Computed values

Ti4CN (space group F222) by SCAN (remark: doubtful: it includes the strain energy of another functional's geometry) → Ti$_2$N–Ti$_2$C mixing energy (I41/amd endmembers as reference) -10.77 meV per atom